Calculated properties

Ga adatom on free-standing 1L 1H-MoTe2 with one V_Mo point defect, at the site of strongest binding by r²SCAN+rVV10 => out-of-plane distance from the center plane of the sheet 0.34 Å, Ga Bader charge 0.67 e, nearest-neighbor Ga–Te distance 2.66 Å